At the PBEsol level, the neutral V_P defect (site 4 of 6) in trigonal Ga₂AlP₃ [P3m1, no. 156] (36-atom cell, μi = μi(pure element)) shows a formation energy of 3.33 eV.

According to LDA, a sheet of α-SnO [P4/nmm] (3 layers) has an EA of 4.02 eV. In the lab, SnO (P4/nmm) shows an electron affinity of 3.8 eV (printed film about 4 nm thick, UPS).

According to r²SCAN, the Fe_Rh defect (12-fold site) in trigonal Rh₃Si₂ [P3̄m1, no. 164] (1 out of 18) has a DOS within ~0.4 eV of EF of 0.238 states/eV per atom, a spin polarization P close to the Fermi level of -6.85 %, a total magnetization of the cell of 1.791 Bohr magnetons and a largest on-site spin moment of 1.969 Bohr magnetons.

At the r²SCAN+rVV10 level, monoclinic BiSb₃Se₄Te₂ [Pm, no. 6] shows an average electron effective mass of 0.11 m_e.

According to PBEsol, Pd4GeSi [P-6] has a DOS within ~0.4 eV of EF of 0.237 states/eV per atom.

According to LDA, a sheet of Ge2P2Te [P-3m1] (3 layers) has a DOS within ~0.2 eV of EF of 0.400 states/eV per atom.

According to PBE, TaTiMo10 [I4/mmm] has a volume per atom of 16.0 Å³/atom.

According to PBE, cubic FeCo [Pm3̄m, no. 221] (remark: doubtful) has a DOS within ~0.4 eV of EF of 0.784 states/eV per atom and a spin polarization P close to the Fermi level of -60.13 %.

At the PBE+D3(BJ) level, a 2D slab of 1T-hafnium disulfide (layer count 1) shows an average electron effective mass of 0.42 m_e.

At the PBE level, the (110) surface of MnNiAl2 [P4/mmm] (7.9 Å film) shows a DOS within ~0.2 eV of EF of 0.535 states/eV per atom, a spin polarization P close to the Fermi level of -26.39 % and a largest on-site spin moment of 2.966 Bohr magnetons.

At the r²SCAN level, triclinic AlIn₅PNAs₃Sb [P1, no. 1] shows a ΔH_mix relative to AlIn₅P₂As₃Sb (P1) and AlIn₅N₂As₃Sb (P1) of 7.031 meV/atom.

According to SevenNet-0 (machine-learned potential), hexagonal ThPtPb [P6̄2m, no. 189] (remark: doubtful: it relaxed to a cell whose proportions differ from the given one's by over 8%) has a ΔHf of -0.82 eV per atom.